First-principles data

- CdZrO3 (R3c), +1% biaxial strain in the (10-10) plane, other dimensions held: AM05 electron effective mass 0.41 m_e
- TiO$_2$ (P6$_2$22), +2% biaxial strain in the (10-10) plane: optB88-vdW electron effective mass 1.22 m_e [experiment: unstrained TiO2 (anatase, I41/amd): electron mass = 1 m_e (approximate)]
- RbGeBrI$_2$ (Cm), +3.6% uniaxial strain along [001]: GGA-PBEsol electron effective mass 0.26 m_e
- YInN$_2$ (I4$_1$/amd): GGA-PBE electron effective mass 0.17 m_e
- CSiO$_4$ (C222$_1$): GGA-PBEsol electron effective mass 0.57 m_e
- Pb$_2$ZrTiO$_6$ (Amm2): PBEsol+U electron effective mass 0.31 m_e
- Cs$_2$CaH$_2$Cl$_2$ (P4/mmm): r2SCAN+D3(BJ) electron effective mass 1.17 m_e
- HfSn2S3Se3 (P3m1): rev-vdW-DF2 electron effective mass 0.46 m_e
- 1:2 ordered perovskite Ba$_3$MgNb$_2$O$_9$, at 2.5 GPa: GLLB-SC electron effective mass 0.91 m_e
- Ga$_2$Al$_2$P$_3$As (Cm): GGA-PBE electron effective mass 0.14 m_e
- Li$_2$SbOF$_5$ (P3$_1$): DFT-LDA electron effective mass 0.81 m_e
- LT-TiPtGe: GLLB-SC electron effective mass 0.55 m_e
- Ge4SSeTe2 (Pm), +3.38% shear strain between [100] and [010]: DFT-LDA (remark: doubtful: the gap is so narrow that the bands may be inverted) electron effective mass 0.31 m_e
- WMoO6 (P4cc), -2.25% biaxial strain in the (001) plane: DFT-LDA (remark: doubtful) electron effective mass 0.24 m_e
- Mo2S3Se (P-3m1), +4.5% shear strain between [1-100] and [11-20]: GFN1-xTB (tight binding) electron effective mass 0.99 m_e
- rock-salt NaBr (Fm-3m): LAK electron effective mass 0.33 m_e